Computed values

When CsTaW6S14 in P-6 is calculated with HSE, the computed band gap with spin-orbit coupling is 1.97 eV.

We ran r²SCAN+rVV10 on monoclinic Lu₈Hf₃Se₁₈ in C2 and found that its computed band gap with spin-orbit coupling is 1.43 eV.

We ran HSE on monoclinic Cs₅LaBi₄Te₁₀ in C2/m and found that its computed band gap with spin-orbit coupling is 1.19 eV.

When rhombohedral Sr₁₂Ca₄BiAs₃Te₁₀ in R3m is calculated with HSE, the computed band gap with spin-orbit coupling is 1.14 eV.

We ran r²SCANh on triclinic Cu₁₂Cd₆Si₅As₂Te₁₁S₁₂ in P1 and found that its computed band gap with spin-orbit coupling is 0.53 eV and its density is 5.27 g/cm³.

We ran r²SCANh on triclinic Ga₁₆RhSn₆SbO₄₀ in P1 and found that its computed band gap with spin-orbit coupling is 1.99 eV, its density is 5.91 g/cm³ and its energy above competing phases is 92 meV/atom.

We ran HSE on LiMg14InSeS15 in P2/m and found that its computed band gap with spin-orbit coupling is 2.75 eV and its energy above competing phases is 27 meV/atom.

When cubic FeIn₁₅P₁₆ in I4̄3m is calculated with HSE, the computed band gap with spin-orbit coupling is 1.30 eV.

When orthorhombic Li₁₁AgF₁₂ in Pmmm is calculated with HSE, the computed band gap with spin-orbit coupling is 5.29 eV.

When tetragonal Ag₈PbMg₁₆ZnGa₆S₃₂ in P4̄2m is calculated with r²SCANh, the computed band gap with spin-orbit coupling is 1.66 eV, the density is 3.45 g/cm³ and the energy above competing phases is 33 meV/atom.

We ran HSE on trigonal Ba₂Bi₃SbO₁₂ in P3̄1m and found that its computed band gap with spin-orbit coupling is 3.02 eV.

When monoclinic Cu₉Mg₄Cd₂Sb₃O₁₈ in C2/m is calculated with HSE, the computed band gap with spin-orbit coupling is 2.03 eV.

When Mg2Zn9GaSe12 in Pm is calculated with HSEsol, the computed band gap with spin-orbit coupling is 0.78 eV, the density is 4.94 g/cm³ and the energy above competing phases is 62 meV/atom.

When monoclinic LiScU₂O₄Cl₈ in C2/m is calculated with HSE, the computed band gap with spin-orbit coupling is 3.24 eV.

We ran r²SCANh on monoclinic ZnAl₁₆Sn₇O₃₂ in Pm and found that its computed band gap with spin-orbit coupling is 4.46 eV, its density is 3.88 g/cm³ and its energy above competing phases is 113 meV/atom.

When triclinic Ru₁₁HIO₄₇ in P1 is calculated with HSE, the computed band gap with spin-orbit coupling is 2.21 eV.

We ran HSE on Ca8Ga15AlO32 in Pm and found that its computed band gap with spin-orbit coupling is 5.19 eV.

When Cd11Si4O18F2 in P4mm is calculated with HSE, the computed band gap with spin-orbit coupling is 2.57 eV, the density is 5.96 g/cm³ and the energy above competing phases is 29 meV/atom.

We ran r²SCANh on monoclinic Sr₁₆PdSn₇O₃₀(O₂) in Pm and found that its computed band gap with spin-orbit coupling is 3.13 eV, its density is 5.70 g/cm³ and its energy above competing phases is 57 meV/atom.

When monoclinic K₂₃In(CN₂)₁₂ in Cm is calculated with B3LYP, the computed band gap with spin-orbit coupling is 4.29 eV and the density is 2.19 g/cm³.

We ran r²SCANh on triclinic UW₄Te₁₁O₄₈ in P1̄ and found that its computed band gap with spin-orbit coupling is 3.15 eV, its density is 6.82 g/cm³ and its energy above competing phases is 20 meV/atom.

We ran HSE on monoclinic La₄Gd₁₂Al₁₆O₄₇ in Pm and found that its computed band gap with spin-orbit coupling is 2.68 eV.

We ran r²SCANh on Ti4Sn14IrNbO40 in P-1 and found that its computed band gap with spin-orbit coupling is 1.64 eV, its density is 6.64 g/cm³ and its energy above competing phases is 31 meV/atom.

When monoclinic Mg₂₄OsMo₇N₃₂ in Cm is calculated with r²SCANh, the computed band gap with spin-orbit coupling is 1.95 eV, the density is 3.86 g/cm³ and the energy above competing phases is 10 meV/atom.